DFT results

* In6GaN7 [R-3], neutral H interstitial, 28-atom cell, from the pure elements: PBEsol+D3(BJ) (remark: doubtful: it includes the strain energy of another functional's geometry) formation energy 0.59 eV
* Al4PSb3 [R3m], neutral P vacancy, 32-atom cell, from the pure elements: HSE06 (remark: doubtful: it includes the strain energy of another functional's geometry) formation energy 3.68 eV
* In2PSb [Pm], neutral In-on-P antisite (site 2 of 3), 24-atom cell, from the pure elements: PBEsol (remark: doubtful) formation energy 1.67 eV
* tetragonal Ti2Co2Ni2GaAl [P-4m2], Co(Ga)× center, supercell size: 32 atoms, reference: pure elements: r²SCAN formation energy 1.55 eV
* rhombohedral Ti6VMoC4 [R3m], Va(Ti)× center (site 1 of 2), supercell size: 24 atoms, reference: pure elements: r2SCAN-L (remark: doubtful: it includes the strain energy of another functional's geometry) formation energy 3.94 eV
* orthorhombic Nb12InAl3 [Pmmm], Va(Nb)× center (site 4 of 5), supercell size: 32 atoms, reference: pure elements: PET-OMat-S (machine-learned potential) formation energy 2.01 eV
* orthorhombic In4AsSb3 [Pmm2], Va(As)× center, supercell size: 32 atoms, reference: pure elements: r²SCAN formation energy 2.83 eV
* cubic Nb3Zn [Pm-3n], Zn(Nb)× center, supercell size: 32 atoms, chemical potential limit: Nb-rich: r²SCAN formation energy 0.10 eV
* BeAs2 [P21/c], neutral As vacancy (site 1 of 4), 48-atom cell, As-rich: PET-OMat-S (machine-learned potential) formation energy 2.69 eV
* cubic PdBiS [P213], Va(Pd)× center, supercell size: 24 atoms, reference: pure elements: vdW-DF2 (remark: doubtful: it includes the strain energy of another functional's geometry) formation energy 0.14 eV
* trigonal LaNi3GaB [P-31m], Va(Ga)× center, supercell size: 36 atoms, reference: pure elements: PBEsol (remark: doubtful) formation energy 1.14 eV
* tetragonal MgHfZr6 [P4/mmm], Mg(Zr)× center (next to 4 Hf and 8 Zr), supercell size: 32 atoms, reference: pure elements: PBEsol formation energy 0.28 eV